CsRbK2Cl4 (space group P2/m), neutral K vacancy (site 2 of 2), 32-atom cell by r2SCAN+D3(BJ)-ATM → net spin magnetisation per cell 1 Bohr magnetons, highest spin magnetic moment among all atomic sites 0.146 Bohr magnetons